Calculated properties

Ga in place of one Cu atom in the top plane of the Cu(100) surface; rev-vdW-DF2; height of the gallium atom over the uppermost atoms of the pristine surface: 0.19 Å; Ga displacement from the ideal lattice site: 0.19 Å; shortest Ga–Cu distance: 2.56 Å; Ga Bader charge: 0.20 e; largest shift in a host atom's position: 0.02 Å
Ru(101̄0) slab with a single Ga-for-Ru substitution at 4.6 Å depth; rev-vdW-DF2; height of the gallium atom over the uppermost atoms of the pristine surface: -4.60 Å; Ga displacement from the ideal lattice site: 0.01 Å; shortest Ga–Ru distance: 2.67 Å; Ga Bader charge: 0.41 e; largest shift in a host atom's position: 0.04 Å